DFT results

1. Pb2SnS3 (100) surface [Imm2, orthorhombic], 8.3 Å thick film: TASK CBM depth below vacuum 2.62 eV